Calculated properties

formula  space group  case  method  result
Zn2AlPN4  Pmn21  -  HSE06  ΔHf -0.7 eV/atom
Ba3Lu2YInO9  R3  -  r2SCAN  ΔHf -3.2 eV/atom
AuBe2  Fd-3m, No. 227  (111) facet  r2SCAN  surface energy γ 1.6 J/m^2
Ba4IrO6  R-3c, No. 167  -  HSE06  calculated band gap Eg 1.6 eV
Ni2ZnAl  Fm-3m, No. 225  spin-orbit: if heavy  r2SCAN  line resistivity at 8 nm linewidth and 300 K (square cross-section, r2SCAN with any spin-orbit coupling correction) 15.8 μΩ cm
AuAlSn2As4  I-4, No. 82  temperature: 300  Boltzmann equation in PET-MAD, on a structure that the potential relaxed and DFT didn't  mean lattice thermal conductivity κL at 300 K (BTE, machine learning potential) 1.72 W/m·K; BTE-calculated κ_latt in the direction of easiest heat flow at 300 K (ML interatomic potential) 1.87 W/m·K; lattice thermal conductivity along the least conductive direction at 300 K (BTE, machine-learned potential) 1.42 W/m·K; κL,max/κL,min at 300 K (MLIP, BTE) 1.32; average isotopically pure lattice thermal conductivity at 300 K (BTE, machine-learning potential) 1.73 W/m·K; average phonon broadening relative to mode frequency at 300 K from the BTE with a machine-learning force field 3.18 %
BeCdSn2As4  I-42m  -  HSE06+D3  calculated smallest valence-to-conduction band separation at the same k-point 0.81 eV; calculated Eg (with SOC) 0.64 eV; density ρ 5.73 g/cm³; formation energy ΔEcp relative to the most competing phases 10 meV atom⁻¹
Ti5GeN4  P6_3/mmc, No. 194  -  r2SCAN  bandwidth of hyperbolic dispersion 0.00 eV; CIELAB chroma C*ab 13; L* colour parameter 84; colour coordinate a* -1; CIE 1976 colour parameter b* 13; smallest principal plasma frequency ħω_p 3.25 eV
ScAlO3  C2/m, No. 12  -  r2SCAN+rVV10  magnetic moment per atom 0.0 μB per atom
AcAlO3  Pm-3m, No. 221  -  r2SCAN  ε_elec from r2SCAN 4.14
ordered In0.5Ga0.5  P4/mmm, No. 123  -  r2SCAN+rVV10, from the Fermi surface  average plasma frequency ωp 11.07 eV
Tb4CoFeAlCrO12  P-1, No. 2  temperature: 300  Boltzmann equation in r2SCAN+rVV10  mean fractional phonon linewidth at T = 300 K from r²SCAN Boltzmann transport calculations 1.65 %; proportion of κL due to wave-like phonon tunnelling at 300 K (Boltzmann equation, r2SCAN) 5.48 %
AuAlGeTe4  I-4  temperature: 600, bands: hse06, carriers: holes, doping: 19  strained cells' stresses (r2SCAN+rVV10)  longitudinal modulus used as AMSET input 60 GPa
CuInP4  F222, No. 22  -  r2SCAN  magnetic moment per atom 0.0 μB per atom
NiPtPb2  P-3m1, No. 164  -  r2SCAN  shear modulus 39 GPa; Young's modulus 104 GPa
InAsSe  Pnma, No. 62  -  HSE06  calculated smallest valence-to-conduction band separation at the same k-point 1.21 eV
Ti5Si3  P63/mcm  (10-12) surface  r2SCAN  surface energy γ 2.1 J/m^2
Mn2GaCr3Se8  R-3m, No. 166  (0001) facet  r2SCAN  E_vac − EF 5.4 eV
Y2W3O12  P4_2/ncm, No. 138  -  r2SCAN0  calculated band gap Eg 7.0 eV
TiNbO4  Pc  -  r2SCAN+U  shear modulus 73 GPa; Young's modulus 193 GPa
LiTiRhSi  F-43m, No. 216  -  r2SCAN  density ρ 5.90 g/cm³; formation energy ΔEcp relative to the most competing phases -68 meV atom⁻¹; E_coh 4.93 eV/atom
Gd2RhIrB4  P2_1/m, No. 11  -  r2SCAN+rVV10  ΔHf -0.7 eV/atom
Al4Rh2O9  P-3c1, No. 165  temperature: 300  r2SCAN  largest eigenvalue of κ_lat (r2SCAN, phonon BTE, T = 300 K) 17.23 W/m·K; average lattice thermal conductivity κL at 300 K without isotope scattering (Boltzmann transport equation, r2SCAN) 17.01 W/m·K; four-phonon contribution to the total scattering rate of heat-carrying phonons at 300 K (BTE, r2SCAN) 2.5 %; phonon mean free path at 50% cumulative lattice thermal conductivity at 300 K (BTE, r2SCAN) 61.6 nm; κ_lat along the a axis at 300 K from the phonon Boltzmann equation in r2SCAN 16.76 W/m·K; κph(300 K) parallel to b from the Peierls–Boltzmann equation at the r²SCAN level 16.76 W/m·K
LiSrFeAs2  Cccm, No. 66  -  r2SCAN  cell volume per atom 21 Å³ per atom
CuAgAsP3  P21  temperature: 600, bands: hse06, carriers: holes, doping: 19  phonons at Γ and the response to a field (r2SCAN+rVV10)  static dielectric constant used in AMSET 15.2; ħω_po 18 meV
Sr4BiAsO  I4mm, No. 107  -  r2SCAN+rVV10  density ρ 5.23 g/cm³; formation energy ΔEcp relative to the most competing phases -1 meV atom⁻¹; E_coh 4.12 eV/atom
B4CN2  P4_2/mmc, No. 131  -  PBEsol  cell volume per atom 7 Å³ per atom
CsIn3F6  Fm-3m, No. 225  -  r2SCAN+rVV10  intraband plasma frequency for a-axis polarisation 1.08 eV; plasma frequency along the b axis 1.08 eV; c-axis plasma frequency 1.08 eV; max. eigenvalue of the ωp tensor 1.08 eV
Ru2B  P6_3/mmc, No. 194  (0001) facet  r2SCAN  E_vac − EF 4.2 eV
Sc4SiBiTe2  R-3m, No. 166  spin-orbit: if heavy  Eliashberg theory (on r2SCAN's linear response, with PBEsol's spin-orbit correction)  Tc from the isotropic Eliashberg equations using r2SCAN with any SOC correction applied 0.0 K; anisotropic Eliashberg Tc with the r2SCAN functional (incl. SOC correction, if any) 0.0 K; r2SCAN electron-phonon coupling constant λ including any spin-orbit correction 0.19; logarithmic average phonon frequency ω_log in r2SCAN, including any spin-orbit correction 17.8 meV; Sommerfeld coefficient γ (r2SCAN, SOC-corrected where applicable) 7.41 mJ/(mol K²); electron–phonon coupling constant times mean square phonon energy 87 meV²
Ba2Fe2SiO7  Cmm2, No. 35  -  r2SCAN+U  cell volume per atom 16 Å³ per atom
Li2Au  Fm-3m, No. 225  -  PBEsol  ΔHf -0.2 eV/atom